(100) LaRuNAs surface (space group P4/nmm, tetragonal), 4.0 Å thick film by MVS => WF 3.10 eV
(101̄1) 2H-Ag surface, 6.6 Å thick film by hybrid DFT (HSE06) => WF 4.27 eV [expt.: Ag (phase not stated): work function = 4.26 eV (relatively uncertain value, photoemission)]
Ag₃Ga₂, (0001)-oriented film, slab thickness of about 11 Å by hybrid DFT (HSE06) => WF 3.94 eV
(010) Sr₃Au₄Al₂ surface (space group C2/m, monoclinic), 6.9 Å thick film by DFT (PBEsol) => WF 3.17 eV
(0001) Pt₃Pd surface (space group P6₃/mmc, hexagonal), 7.0 Å thick film by hybrid DFT (HSE06) => WF 5.90 eV
(010) CaAu₃Sn₃ surface (space group P2₁/m, monoclinic), 4.7 Å thick film by DFT (r2SCAN) => WF 3.20 eV
(010) Ag₅F₆ surface (space group C2/m, monoclinic), 14.6 Å thick film by hybrid DFT (HSE06) => WF 6.33 eV
(001) Ti₅Ir₆Zn surface (space group Immm, orthorhombic), 12.3 Å thick film by DFT (r2SCAN) => WF 4.66 eV
HfSTe, substitutional Sn on the Hf site (SnHf) (12-fold site) in a sheet, 1 of 12 replaced by GAM => WF 4.88 eV
(112̄0) SrCaAu₂Ga₂ surface (space group P3̄m1, trigonal), 4.6 Å thick film by DFT (PBEsol) => WF 3.31 eV
(001) AgCu₃In surface (space group P1̄, triclinic), 6.1 Å thick film by DFT-LDA => WF 4.36 eV
(112̄0) Sc₂InS surface (space group R3m, rhombohedral), 3.5 Å thick film by vdW-DF3-opt2 => WF 3.65 eV